DFT results

According to SCAN, ordered Zr0.5Ti0.5Si [#11] (remark: doubtful: it includes the strain energy of another functional's geometry) has an E_form of -0.83 eV/atom.
At the SevenNet-0 (machine-learned potential) level, a sheet of VPS4 shows an E_form of -0.50 eV/atom.
At the PBEsol level, Hf2Nb2VC5 [R3m] shows an E_form of -0.74 eV/atom.
At the PBE level, ordered Ba0.5Sr0.5HfS3 [#187] shows an E_form of -1.73 eV/atom.
At the PBE level, SnSiO4 [P-421m] shows an E_form of -2.02 eV/atom.
According to PBE, TaRhCo2 [#123] has an E_form of -0.34 eV/atom.
According to PET-OMat-S (machine-learned potential), ordered PtNiGe0.5Si0.5 [#187] has an E_form of -0.37 eV/atom.
According to PBE, MoCrN [#129] has an E_form of -0.27 eV/atom.
At the SevenNet-l3i5 (machine-learned potential) level, VSi2C3 [#156] shows an E_form of -0.10 eV/atom.
According to r2SCAN+rVV10, ZrPI [P3m1] has an E_form of -1.10 eV/atom.
At the PBE level, NbSiC2 [P63mc] (remark: doubtful: it includes the strain energy of another functional's geometry) shows an E_form of 0.11 eV/atom.
At the PBE level, YScO3 [#156] (remark: doubtful: it includes the strain energy of another functional's geometry) shows an E_form of -3.54 eV/atom.
According to LDA, NaTl-type LiIn has an E_form of -0.35 eV/atom.
According to SevenNet-l3i5 (machine-learned potential), ordered Sn0.5Ge0.5 [#3] has an E_form of 0.15 eV/atom.
At the PBEsol level, ordered Hf0.25Ti0.75Si [#31] (20% unlike-species pairs, Pmn21 ordering) (remark: doubtful: it includes the strain energy of another functional's geometry) shows an E_form of -0.85 eV/atom.
At the revPBE level, ordered NiSi0.25Ge0.75 [#6] (remark: doubtful: it includes the strain energy of another functional's geometry) shows an E_form of -0.31 eV/atom.
At the PET-MAD-S 1.6 (machine-learned potential) level, HfNbAlC [#164] (17% unlike-species pairs, P-3m1 ordering) shows an E_form of -0.70 eV/atom.
According to PBEsol, HfTaNbC3 [P-3m1] (P-3m1 order with 0% unlike pairs) (remark: doubtful: it includes the strain energy of another functional's geometry) has an E_form of -0.77 eV/atom.
According to LAK, V2SeS [C2/m] (remark: doubtful: it includes the strain energy of another functional's geometry) has an E_form of -0.67 eV/atom.
According to PBE, Na2S [#194] has an E_form of -0.98 eV/atom. Experimentally, Na2S (Fm-3m) has a formation enthalpy of -364.8 kJ/mol (298 K).
At the PBE level, DyNiGe [Pnma] shows an E_form of -0.80 eV/atom.
According to rSCAN, Ba3In2O6 [#139] (remark: doubtful: it includes the strain energy of another functional's geometry) has an E_form of -2.40 eV/atom.
At the PBE level, ordered LuIn1.5Al1.5 [#25] shows an E_form of -0.32 eV/atom.
According to LDA, corundum-type In2O3 [R-3c] has an E_form of -1.80 eV/atom. Measurements on In2O3 (R-3c) find a formation enthalpy of -925.92 kJ/mol, or -1.9193 eV/atom (α, 298 K).